DFT results

CuPd(110) on Pb-ended PbTiO3(100) (tetragonal perovskite structure) by r2SCAN+rVV10 (remark: this method failed a lab check: a work of adhesion's change between two substrates) → work of separation 1.21 J/m², work of adhesion (at most twice the metal's surface energy) 1.21 J/m², contact angle 112 degrees
hexagonal ZrNi3(10-10) deposited on tetragonal MgSiAs2(110) by r2SCAN+rVV10 → shortest distance across 2.22 Å, interface dipole 0.41 eV
tetragonal CdSnAs2(110) on top of cubic GaSb(110) by r2SCAN+rVV10 with HSE06 band edges (remark: not checked against measurements) → valence offset (film less substrate) -0.47 eV, conduction offset (film less substrate) -0.90 eV
carbon in silver at 750 K by r²SCAN → free energy of segregation to grain boundaries -0.161 eV, segregation energy at the deepest site -0.491 eV, volume added per dissolved atom 10.594 Å³